First-principles data

Crystal	Space group	Method	Result
orthorhombic Y<sub>4</sub>Ni<sub>3</sub>Zn	Pmm2	r²SCAN	single-crystal elastic constant C11 88.6 GPa; single-crystal elastic constant C12 61.4 GPa; single-crystal elastic constant C13 63.6 GPa; single-crystal elastic constant C22 107 GPa; single-crystal elastic constant C23 71.2 GPa; single-crystal elastic constant C33 92.0 GPa
tetragonal Co<sub>4</sub>Ni<sub>5</sub>	I4/mmm	r²SCAN	reflectance at a wavelength of 450 nm 65 %; reflectance at a wavelength of 550 nm 65 %; reflectance at a wavelength of 633 nm 67 %; reflectance at a wavelength of 650 nm 68 %